{"compound": "Hf2Ta3Pt", "space_group": "R-3m", "method": "HSEsol", "theoretical bandgap [eV]": 0.00}
{"compound": "Ag2BiAsO6", "space_group": "C2", "system": "uniaxial strain ε = +1.2% along [100]", "method": "r2SCAN", "average volume per atom [A^3/atom]": 13.8}
{"compound": "Ga3Al4P7", "space_group": "I-4m2", "method": "HSE06", "theoretical bandgap [eV]": 2.26}
{"compound": "LaNiCuSi", "space_group": "P-6m2", "method": "r2SCAN", "ρ(300 K) [μΩ·cm]": 48.8}